8H-ZnS (P63mc), +1.6% biaxial strain in the (11-20) plane, other dimensions held by r²SCAN -> static permittivity 9 [measured: unstrained ZnS (phase not stated): static permittivity 8 (polycrystal, Irtran 2, at 8.5-12 GHz)]
BaLa2ZnS5 (I4/mcm, #140) by r²SCAN -> static permittivity 21
SrCaNCl (R3m, #160) by GGA-PBEsol -> static permittivity 14
Al4SnSiTe2 (I-4, #82) by r²SCAN (remark: doubtful) -> static permittivity 13